First-principles data

Ge₃C in P3m1, No. 156 by MS2 => mean density of states in a window of roughly ±0.2 eV centred on EF 0.116 states/eV per atom
Li₂NbBiO₆ in R3, No. 146 by MACE-MPA-0 (machine-learned potential) (remark: without LO-TO splitting) => highest optical phonon frequency at Γ 676 cm^-1